Computed values

An O atom (bonded to 3 Ga; 2.73 Å from the defect) at an O vacancy (charge 0; the missing O was bonded to 1 In, 2 Ga and 1 Zn; nearest metals In at 1.6 Å, Zn at 2.0 Å, Ga at 2.3 Å, Ga at 2.5 Å and Ga at 2.8 Å) in a-InGaZnO₄ was studied in LAK on r2SCAN geometries (remark: such values missed their lab check; a learned potential made the glass), where its ¹⁷O C_Q equals 5.33 MHz.